DFT results

compound & system & method & remark & result \\
\hline
Zn at the Σ5 symmetric tilt GB in bcc W with boundary plane (310) and tilt axis [001] & substituted for W, areal solute concentration 3.15 atoms/nm² & LAK + Landauer transport & the same calculation in r2SCAN missed its lab check on pure metals' clean boundaries; may not be converged & specific resistance added to the clean boundary's 0.7 fΩ m²; specific resistance 1.98 fΩ m²; mean electron reflection probability 60.3 %; Landauer conductance per area 0.3043 ×10¹⁵ S/m² \\
asymmetric high-angle Σ27 GB in fcc Ir (35.4°) with (1 -4 1) and (-11 -4 5) terminating planes and interstitial O & stability rank 64 (of 123 sites, from the most stable down) by ML interatomic potential, 1.06 solute atoms per nm² of area & PBEsol + Landauer transport & the same calculation in r2SCAN missed its lab check on pure metals' clean boundaries & specific resistance added to the clean boundary's 0.124 fΩ m²; specific resistance 0.734 fΩ m²; mean electron reflection probability (incident from the (1 -4 1) grain) 60.4 %; mean electron reflection probability (incident from the (-11 -4 5) grain) 59.8 %; Landauer conductance per area 0.8183 ×10¹⁵ S/m² \\